LaLu2AlO6 in Pmn21 by DFT-r2SCAN => ΔH_f -3.5 eV atom⁻¹
YScInN3 in Imm2 by BLYP => average volume per atom 14 A^3/atom
Ba2ScNbO6 in Pmm2, biaxially strained by -1.2% in the (010) plane by DFT-r2SCAN => average volume per atom 14 A^3/atom
KCdF3 in Pm-3m, at the lattice parameters of KZnF3 by HSE06@PBE => theoretical smallest direct gap 8.361 eV